First-principles data

cleavage of bromine from surface-bound SiBrCH3, with SiCH3 and Br both staying adsorbed, on TaSi2(10-12) terminated by silicon was studied in harmonic transition-state theory on rev-vdW-DF2 (remark: this method missed its lab check on barriers), where its log10 of the forward rate constant in s⁻¹ (200 °C) equals 11.4, its log10 of the forward rate constant in s⁻¹ (300 °C) equals 11.6, its log10 of the forward rate constant in s⁻¹ (400 °C) equals 11.8 and its log10 of the backward rate constant in s⁻¹ (300 °C, per site at unit coverages) equals 4.6. the reaction CHOH* → CH* + OH* on Si-terminated CoSi2(111) was studied in harmonic transition-state theory on r2SCAN+rVV10//rev-vdW-DF2 (remark: the same calculation in rev-vdW-DF2 missed its lab check on barriers), where its log10 of the forward rate constant in s⁻¹ (200 °C) equals 7.5, its log10 of the forward rate constant in s⁻¹ (300 °C) equals 8.4, its log10 of the forward rate constant in s⁻¹ (400 °C) equals 9.0 and its log10 of the backward rate constant in s⁻¹ (300 °C, per site at unit coverages) equals 3.0. the elementary step RhCl(PF3)2* + Al* → Rh(PF3)2* + AlCl* on Rh(111) was studied in harmonic transition-state theory on r2SCAN+rVV10//rev-vdW-DF2 (remark: the same calculation in rev-vdW-DF2 missed its lab check on barriers; the slab's lower magnetic state isn't used), where its log10 of the forward rate constant in s⁻¹ (200 °C, per site at unit coverages) equals 10.5, its log10 of the forward rate constant in s⁻¹ (300 °C, per site at unit coverages) equals 11.0 and its log10 of the forward rate constant in s⁻¹ (400 °C, per site at unit coverages) equals 11.3. Within harmonic transition-state theory on RPBE//rev-vdW-DF2, the surface reaction POF3_ads → PF3_ads + O_ads on single-crystal Ir(111) (remark: the reactant is unbound in this method, so this means little) is found to have a log10 of the forward rate constant in s⁻¹ (200 °C) of 12.8, a log10 of the forward rate constant in s⁻¹ (300 °C) of 12.8 and a log10 of the forward rate constant in s⁻¹ (400 °C) of 12.9. CHNH2(a) → NH2(a) + CH(a) on the nickel (111) surface was studied in harmonic transition-state theory on RPBE//rev-vdW-DF2, where its log10 of the forward rate constant in s⁻¹ (200 °C) equals 5.2, its log10 of the forward rate constant in s⁻¹ (300 °C) equals 6.7, its log10 of the forward rate constant in s⁻¹ (400 °C) equals 7.7 and its log10 of the backward rate constant in s⁻¹ (300 °C, per site at unit coverages) equals 2.3. the reaction AlHCl2* → AlCl2* + H* on Ru(0001) was studied in harmonic transition-state theory on RPBE//rev-vdW-DF2, where its log10 of the forward rate constant in s⁻¹ (200 °C) equals 12.9, its log10 of the forward rate constant in s⁻¹ (300 °C) equals 13.0, its log10 of the forward rate constant in s⁻¹ (400 °C) equals 13.1, its log10 of the backward rate constant in s⁻¹ (300 °C, per site at unit coverages) equals 13.1 and its log10 of the reaction probability per collision from the gas (300 °C) equals 0.0. Within harmonic transition-state theory on optB88-vdW//rev-vdW-DF2, the reaction Ti(N(CH3)2)2(NH2)* + H* → Ti(N(CH3)2)(NH2)* + HN(CH3)2* on N/Ti-terminated TiN(100) (remark: the same calculation in rev-vdW-DF2 missed its lab check on barriers; the saddle is only one stage's, and another may be higher; DFT didn't follow the whole path) is found to have a log10 of the forward rate constant in s⁻¹ (200 °C, per site at unit coverages) of -2.8, a log10 of the forward rate constant in s⁻¹ (300 °C, per site at unit coverages) of 0.0, a log10 of the forward rate constant in s⁻¹ (400 °C, per site at unit coverages) of 1.9 and a log10 of the backward rate constant in s⁻¹ (300 °C, per site at unit coverages) of 4.0. the Langmuir–Hinshelwood reaction between NH3* and Cl* giving NH2* and HCl* on Si-terminated TiSi(210) (axis convention b < c < a) was studied in harmonic transition-state theory on RPBE//rev-vdW-DF2 (remark: a lower minimum lies just before the saddle), where its log10 of the forward rate constant in s⁻¹ (200 °C, per site at unit coverages) equals -3.8, its log10 of the forward rate constant in s⁻¹ (300 °C, per site at unit coverages) equals -0.8 and its log10 of the forward rate constant in s⁻¹ (400 °C, per site at unit coverages) equals 1.3.